compound, space group, theory, result
Hf4PTe5, C2/m, r2SCAN+rVV10, CIELAB lightness 73; CIELAB red-green coordinate a* 0.00; color parameter b* 10; CIELAB chroma C* 10
In₅CrZr, "P4/mmm, no. 123", DFT-r2SCAN, resistivity–mean free path product along the worst axis 53.1 ×10⁻¹⁶ Ω m²